Calculations on HfSi3O8 in C2, #5 (at 9 GPa) with DFT-PBE yield a computed band gap of 3.85 eV.
With SevenNet-l3i5 (machine-learned potential), we obtain for Li2TaNbO6 in R3, #146 (+1.5% biaxial strain in the (0001) plane) a volume of 11.9 Å³/atom.
Calculations on BaSrPb2O6 in Pmma (Pmma order with 33% unlike pairs) with DFT-r2SCAN yield a density of 7.930 g/cm³, a mean distance to the nearest neighbour of 2.254 Å, a lattice constant a of 5.997 Å, a lattice constant b of 8.467 Å and a lattice constant c of 6.065 Å.
With DFT-PBEsol, we obtain for LaBiFe2O6 in R32, #155 (-0.8% biaxial strain in the (0001) plane) a strain normal to the (0001) plane of 0.731 %.
With PBE+D3(BJ), we obtain for ScB3N4 in Pmm2 (on the lattice of AlB3N4) a mean distance to the nearest neighbour of 1.489 Å and a mean distance from the Sc site to its 3 nearest neighbours of 1.758 Å.
With DFT-PBE, we obtain for YSc2InN4 in R3m, #160 (+1.5% biaxial strain in the (0001) plane) a strain normal to the (0001) plane of -0.747 %.
With DFT (LDA), we obtain for epsilon-Cu3Sn in Pmmn (-1.5% biaxial strain in the (001) plane) a density of states within about 0.2 eV of the Fermi level of 0.255 states/eV per atom, an energy relative to the unstrained cell of 3.352 meV/atom and a mean in-plane stress, positive in tension of -2.526 GPa.
Calculations on Pt2GeSi in P2_1/m, #11 with PET-OMat-S (machine-learned potential) yield a volume of 16.1 Å³/atom.